According to scalar-relativistic CCSD(T), the Si–Tc pair (neutral atoms, isolated) (lowest-energy state found, zero impact parameter, as a function of c.m. collision energy) (remark: not checked against measurements) has a distance of closest approach at 1000 eV of 0.522 angstrom and a distance of closest approach at 3000 eV of 0.352 angstrom.
At the scalar-relativistic Hartree-Fock level, the Sb–Ta pair (neutral atoms, isolated) (lowest-energy state found, zero impact parameter, as a function of c.m. collision energy) (remark: not checked against measurements; lacks spin-orbit coupling, which matters here) shows a distance of closest approach at 1 eV of 2.223 angstrom, a distance of closest approach at 3 eV of 2.081 angstrom, a distance of closest approach at 10 eV of 1.844 angstrom, a distance of closest approach at 30 eV of 1.572 angstrom and a distance of closest approach at 100 eV of 1.263 angstrom.
According to scalar-relativistic LDA, the Sr–Zr pair (neutral atoms, isolated) (lowest-energy state found, zero impact parameter, as a function of c.m. collision energy) (remark: not checked against measurements) has a distance of closest approach at 1000 eV of 0.642 angstrom and a distance of closest approach at 3000 eV of 0.4611 angstrom.
According to scalar-relativistic Hartree-Fock, the Be–In pair (neutral atoms, isolated) (lowest-energy state found, zero impact parameter, as a function of c.m. collision energy) (remark: not checked against measurements) has a distance of closest approach at 1 eV of 2.018 angstrom, a distance of closest approach at 3 eV of 1.731 angstrom, a distance of closest approach at 10 eV of 1.396 angstrom, a distance of closest approach at 30 eV of 1.085 angstrom, a distance of closest approach at 100 eV of 0.800 angstrom and a distance of closest approach at 300 eV of 0.578 angstrom.